Calculated properties

crystal  symmetry  method  calculated energy gap [eV]  measured
Mg3Sb2  P-3m1  GW (G0W0 from PBE)  0.6  band gap = 0.82 eV (0 K)